| Formula | Space group | Case | Functional | Remark | Result | experiment |
|---|---|---|---|---|---|---|
| hydroxylated monoclinic HfO2(-111), with 2.3 terminal OH and 2.3 bridging OH per nm² | - | surface O atom (bonded to 2 H and Hf; donating an H bond to F; 0.5 Å above the adsorbate-free surface's top heavy atom) beside reacted HF (split into F (on Hf) and H (on O)), coverage 0.76 per nm² | HSE06 ΔSCF on r2SCAN+rVV10 geometries | its lab check passed, but had no case like this; other products may be lower | O 1s core-level binding energy (CLBE, from the surface's pre-adsorption vacuum level, aligned to one measured peak) 539.13 eV; O 1s CLS relative to the substrate component 3.93 eV | - |
| asymmetric 40.5° grain boundary (5 -14 3)/(-5 -13 6) (Σ23) in L12 Al3Sc | - | - | RPBE | not checked against measurements | excess energy of the grain boundary per unit area 0.98 J/m^2 | - |
| free-standing ZrO₂ slab (parent phase: tetragonal P42/nmc, orientation: (100), cation layers: 8) | - | indexed with a = 3.6 Å, b = 3.6 Å, c = 5.2 Å, O adatoms in a peroxo configuration, 1 per 37 Å² cell on each face | PBEsol on r2SCAN+rVV10 geometries | not checked against measurements | energy of the parent bulk crystal relative to the bulk monoclinic (P21/c) phase 78.7 meV per cation | - |
| O-transfer step from adsorbed COOH to the Rh(211) surface, COOH* → COH* + O* | - | - | harmonic transition-state theory on optB88-vdW//rev-vdW-DF2 | the same calculation in rev-vdW-DF2 missed its lab check on barriers | log10 of the forward rate coefficient in s⁻¹ at 200 °C -1.8; log10 of the forward rate coefficient in s⁻¹ at 300 °C 0.7; log10 of the forward rate coefficient in s⁻¹ at 400 °C 2.4; log10 kb (s⁻¹ per site, unit coverages) at 300 °C 0.6 | - |
| AlB₂ (aluminum diboride) | P6/mmm | - | r2SCAN+rVV10//rev-vdW-DF2 | not checked against measurements | heat of formation -0.05 eV atom⁻¹ | formation enthalpy = -0.231 eV/atom (298 K) |
| CaF₂ (calcium fluoride) | Fm3̄m | point defect Pᵢ | hybrid DFT (HSE06) | the guest may have taken a host atom's site; this charge state isn't settled | shortest P–Ca separation, defect charge -2 2.59 Å | - |
| gaseous InBr3(C2H4) | - | name: tribromo(ethylene)indium | ωB97M-V//ωB97X-D3(BJ) | - | cation relaxation energy (E_relaxed − E_neutral geometry) -0.91 eV; anion relaxation energy (E_relaxed − E_neutral geometry) -1.26 eV | - |
| a single Fe adatom on Ag(111) | - | - | r2SCAN+rVV10 | this method missed its lab check on metal adatoms | adatom binding energy relative to the free atom (negative = bound) -2.423 eV | - |
| the aqueous cleavage of the Si-N bond of Si(NH2)2(OH)-NHSiH3 (a cluster model of silicon nitride) by water (helped by HF) | - | 3 further explicit waters, etchant at 1 mol/L, associative path | ωB97M-V/C-PCM//B3LYP-D4 | this method missed its lab check; probably overstates the barrier, as another protonated group would leave first; ωB97M-V's Si-N barriers are far below those from measured etch rates | maximum Gibbs energy rise from the reactants or any on- or off-path minimum to a later transition state at 25 °C 58.6 kJ mol⁻¹; log10 of the Eyring rate constant per bond (s⁻¹) at 25 °C and 1 M etchant 2.5 | - |
| aqueous cleavage of the Si-O bond of Si(CH3)2(CH2OC(O)(C(CH3)(=CH2)))-OCH3 by acid hydrolysis with H3O⁺ | - | with 3 extra explicit water molecules and 1 M etchant, via an associative route | PBE0-D3(BJ)/SMD//B3LYP-D4 | this method missed its lab check | relative Gibbs energy of the pre-reactive complex (25 °C, separated reactants as zero) 13.9 kJ mol⁻¹; relative Gibbs energy of TS1 (Si-O bond forming and H transfer, 25 °C, separated reactants taken as zero) 60.7 kJ mol⁻¹; Gibbs free energy of the intermediate (adduct) relative to the separated reactants at 25 °C 59.4 kJ mol⁻¹; ΔG_TS2 (Si-O breaking + H transfer, T = 25 °C, relative to the free reactants) 58.7 kJ mol⁻¹; G_rel of the product complex (25 °C, reference: infinitely separated reactants) 11.9 kJ mol⁻¹ | - |
| Ti2CN | I41/amd | Co on Ti's site, an ordered alloy | optB86b-vdW on r2SCAN geometries | not checked against measurements | dissolution energy of Co with elemental bulk Co and Ti as reference states 4.58 eV | - |
| Si(100)-(2×1) with the dangling bond of each dimer atom saturated by H | - | band of the N-C stretch of CH2 bonded to C and N (mixed with the N-C stretch of CH3 bonded to N; skeletal bend at Si bonded to N and three Si; one mode per cell) at the reacting site after the step Si-H* + Hf(NEtMe)4 → Si-NEtMe* + HfH(NEtMe)3, slab model with a cell area of 1.2 nm² | rev-vdW-DF2 | not checked against measurements; the product may have lower forms | IR intensity per cell from the dynamic dipole normal to the surface 1.6 km/mol | - |
| TiO₂ (anatase, 8 f.u.) with P on 2 of the Ti sites and N on 2 of the O sites | - | lowest in energy of the arrangements tried, cell shape and volume relaxed, space group P21, parent anatase cell axes with a ≤ b | DFT (PBEsol) | the same calculation in r2SCAN+rVV10 missed its lab check | soft-mode frequency along the a axis 410 cm-1; polar soft-mode frequency ωSM along b 410 cm-1; soft TO mode frequency for E ∥ c 413 cm-1; a-axis soft-mode contribution normalized to the a-axis ionic dielectric constant 0.12; soft-mode fraction of the ionic dielectric tensor component ε_ion,bb 0.12; fraction of the c-axis ionic permittivity due to the soft mode 0.23 | - |
| amorphous Si3N4 with 4.3 NH2 and 4.3 NH per nm² | - | reaction [C5H7O2]* + HfCp2Cl2 → Cl* + [C5H7O2]Hf(C5H5)2Cl (HfCp2Cl2 = dichlorobis(cyclopentadienyl)hafnium) at a full inhibitor layer of acetylacetone (enol) (bound by Hacac + NH2* → C5H7O2* + NH3; 3.4 per nm²), less one molecule per cell,, 1.16 nm² cell | optB88-vdW//r2SCAN+rVV10 | not checked against measurements; a higher saddle may lie on the way; from a constrained structure, not a true saddle; its edge-sharing tetrahedra may be unusually reactive; one patch of a glass that a learned potential made; the slab has a lower form | saddle-point energy relative to the isolated reactants 2.46 eV; activation barrier from the adsorbed state 3.72 eV | - |
| fluorine-on-oxygen substitutional defect in amorphous indium-gallium-zinc oxide (In:Ga:Zn molar ratio of 10:1:1) | - | EF = EC, relative to ½F₂ and ½O₂, O site with In neighbors at 2.11, 2.18, 2.20 and 2.44 Å in the pristine host | DFT (r2SCAN) | a learned potential made the glass; not checked against measurements; one site in one model | defect formation energy E^f[X^q] for q = +1 -1.84 eV | - |
| gaseous W(CO)4(N2) | - | name: tetracarbonyl(dinitrogen)tungsten | ωB97M-V//ωB97X-D3(BJ) | - | excess-electron orbital RMS radius (optimised anion) 2.2 Å | - |
| gaseous MoSF | - | name: fluorosulfidomolybdenum | ωB97M-V//ωB97X-D3(BJ) | - | Mo 4d contribution to the orbital from which the electron is removed in vertical ionisation 38 %; Mo 5s contribution to the orbital from which the electron is removed in vertical ionisation 38 %; S 3p contribution to the orbital from which the electron is removed in vertical ionisation 16 %; fraction of the vertically ionized orbital outside the occupied free-atom shells 6 %; RMS radius of the vertically ionized orbital 1.7 Å | - |
| 4H-SiC(0001), with one H on each top Si atom | - | reaction Si-H* + MoOCl4 → Si-(MoOCl4·H)*, 0.98 nm² cell | r2SCAN+rVV10 | on the hexagonally stacked one of this polytype's two terraces | H–Mo bond length of the newly formed bond in the product 1.64 Å; O–Si bond length of the newly formed bond in the product 1.68 Å | - |
| the gas-phase dissociative ionization e⁻ + AsHI → AsH⁺ + I + 2 e⁻ | - | - | PBE0-D3(BJ)//ωB97X-D3(BJ) | not checked against measurements | minimum energy thermochemically required for the reaction at 0 K 11.79 eV | - |
| gas-phase reaction Al(CH3CH(CH3)O)(CH3)2 + cyclo[OSiH2OSiH2] → Al(OSiH2OSiH2OCH(CH3)2)(CH3)2 | - | second reactant: a molecular model of a siloxane ring of two Si; surface modeled: silica | PBE0-D3(BJ)//ωB97X-D3(BJ) | not checked against measurements; the new group bends back onto the metal, which a surface may not allow; the bond is only partly broken in the product | ΔrH(298 K) -217.7 kJ mol⁻¹ | - |
| amorphous gallium-zinc oxide (1:2 Ga:Zn) | - | Zn atom (bonded to 4 O; 3.97 Å from the defect) at an O vacancy (charge 0; the missing O was bonded to 2 Ga and 1 Zn; nearest metals Ga at 1.5 Å, Ga at 1.6 Å, Zn at 2.0 Å, Zn at 2.7 Å and Zn at 3.6 Å) | DFT (r2SCAN) | not checked against measurements; a learned potential made the glass; with the core hole its sign may differ | initial-state Zn 1s core-level shift (CLS) from the mean Zn binding energy in the defect-free film -0.08 eV; ΔEB(Zn 1s, initial state) with respect to the same site in the defect-free cell 0.07 eV | - |
| YCI | C2/m | after r2SCAN structural relaxation, unit cell with b < a < c | LAK + Boltzmann transport with a constant mean free path | the same calculation in r2SCAN missed its lab check; without dispersion, so weakly bound layers or chains may lie too far apart; so anisotropic that a polycrystal's value can lie far from the mean; numerically unsure, as it hardly conducts in one direction | ordinary RH at 295 K (low-field limit, directional average, negative if electron-like) 19.2 ×10⁻¹⁰ m³/C | - |
| non-crystalline In–Ga–Zn oxide with [In]:[Ga]:[Zn] = 1:4:1 | - | O vacancy (charge +1; the missing O was bonded to 1 In and 3 Ga; nearest metals Ga at 1.8 Å, Ga at 2.1 Å, Ga at 2.5 Å, In at 2.5 Å and Ga at 3.2 Å) | HSE06 on r2SCAN geometries | not checked against measurements; a learned potential made the glass; this form is never the stable one in HSE06 | RMS field spread σB of the whole In, Ga and H EPR hyperfine pattern about its center of gravity 138.1 mT; second-moment width √M2 of the full In, Ga and H ESR hyperfine envelope omitting the nucleus with the largest share of M2 9.8 mT; effective fraction of the ~170-atom cell over which the spin is delocalised (participation ratio) 0.020 | - |
| the reaction Al(dmap)I2* → AlI2* + dmap* on Al/Ni-terminated NiAl(110) | - | dmap: 1-dimethylamino-2-propoxide | optB88-vdW//rev-vdW-DF2 | the same calculation in rev-vdW-DF2 missed its lab check; the barrier may be far too high, as the path may not begin at the reactant's lowest pose; DFT didn't follow the whole path | transition-state energy relative to the gas-phase reactant -0.81 eV | - |
| CF₃C + O channel of gas-phase CF₃CO dissociation | - | parent molecule: trifluoroacetyl radical | r2SCAN-D4//ωB97X-D3(BJ) | not checked against measurements | BDE at 0 K 8.20 eV | - |
| hexagonal boron nitride | - | C_{N}-Hᵢ, experimental lattice constants, q = 0, C_3v point group | DFT (PBEsol) | - | bond length r(C–H) in the defect centre 1.122 Å | - |
| gas-phase reaction Hf(CH3)2Cp2 + Si(NH2)4 → Hf(NHSi(NH2)3)(CH3)Cp2 + CH4 | - | second reactant: a molecular model of an amino group; surface modeled: silicon nitride | transition-state theory with Eckart tunneling on PW6B95-D3(BJ)//ωB97X-D3(BJ) | not checked against measurements | common logarithm of the high-pressure limiting rate coefficient in cm³ molecule⁻¹ s⁻¹ at 100 °C -24.1; common logarithm of the high-pressure limiting rate coefficient in cm³ molecule⁻¹ s⁻¹ at 200 °C -22.6; common logarithm of the high-pressure limiting rate coefficient in cm³ molecule⁻¹ s⁻¹ at 300 °C -21.7; common logarithm of the high-pressure limiting rate coefficient in cm³ molecule⁻¹ s⁻¹ at 400 °C -20.9 | - |
| gaseous tungsten hexachloride (WCl6) | - | W atom (bonded to 6 Cl), single molecule in vacuum | r2SCAN+rVV10 | - | r(W-Cl) 2.29 Å | - |
| the gas-phase reaction Al(CH3CH(CH2)CH3)2(acac) → Al(CH3CH(CH2)CH3)(CH3CHCH2)(acac) + CH3 | - | acac: acetylacetonate | ωB97M-V//PBE0-D3(BJ) | not checked against measurements | ΔrH(298 K) 348.5 kJ mol⁻¹ | - |
| aqueous [Mg(C4H4O6)(H2O)5] | - | octahedral, singlet, ligand bound by 1 carboxyl O, protonated at alcohol O ×2; ligand, in any protonation state: L-tartrate | B3LYP-D4/C-PCM with no outer waters | - | Mg–O_carboxyl bond distance 2.055 Å; r_min(Mg–O_water) 2.085 Å; maximum Mg–O distance to coordinated water 2.104 Å | - |
| gas-phase EI fragmentation HfCl₃I + e⁻ → [HfCl₃]⁺ + I + 2e⁻ | - | - | PBE0-D3(BJ)//ωB97X-D3(BJ) | not checked against measurements | minimum energy thermochemically required for the reaction at 0 K 11.45 eV | - |
| Rb₃Cu₈S₆ | C2/m | r2SCAN-optimized geometry with lattice parameters b < c < a | r2SCAN + Boltzmann transport with a constant relaxation time | this method missed its lab check on Hall coefficients for a constant mean free path; so anisotropic that a polycrystal's value can lie far from the mean | ordinary RH at 295 K (low-field limit, directional average, negative if electron-like) -6.69 ×10⁻¹⁰ m³/C | - |